Task: estimate the r²SCAN result for an O atom (neighbours Zn at 2.05 Å (which has 4 O), In at 2.06 Å (5 O), In at 2.10 Å (4 O), Zn at 2.16 Å (5 O); 3.43 Å from the defect) at an O vacancy holding one H (charge 0; as H on metal; the missing O was bonded to 2 In and 1 Ga; nearest metals In at 1.9 Å, Ga at 2.0 Å, In at 2.2 Å, Zn at 3.9 Å and Zn at 3.9 Å) in reduced-density amorphous InGaZnO<sub>4</sub> (ρ = 5.53 g cm⁻³) (remark: not checked against measurements; a learned potential made the glass; this form is never the stable one in HSE06).
Answer: ¹⁷O a<sub>iso</sub> -44.6 MHz, smallest-magnitude principal component of the oxygen-17 hyperfine interaction -33.5 MHz, oxygen-17 principal hyperfine parameter A of intermediate magnitude -33.6 MHz and ¹⁷O hyperfine tensor eigenvalue of greatest magnitude -66.6 MHz